1. TS for inward diffusion of B at Mo(111), 1.9 B atoms/nm², between its most stable site on the surface and that up to 2.15 Å deep: rev-vdW-DF2 (remark: a whole plane shifted sideways, so it may depend on the slab's size) maximum host-atom displacement 0.62 Å, E_strain(host) 2.65 eV
2. Co/Si-terminated CoSi2(110) with F in a subsurface interstitial position, the most weakly bound atom of an adsorbed layer of 9.9 F atoms/nm² (8 per cell), with the others left on the surface, most stable site up to 2.15 Å deep: rev-vdW-DF2 (remark: the layer reconstructs the surface, and other reconstructions may be lower) maximum host displacement Δr_max due to all F atoms in the cell 1.68 Å, total strain energy of the substrate in the simulation cell, arising from all its F atoms 4.90 eV
3. O* on Ru(10-11), the most weakly bound atom of an adsorbed layer of 10.6 O atoms/nm² (7 per cell), with the others left on the surface, most stable site: rev-vdW-DF2 maximum host displacement Δr_max due to all O atoms in the cell 0.16 Å, total strain energy of the substrate in the simulation cell, arising from all its O atoms 0.67 eV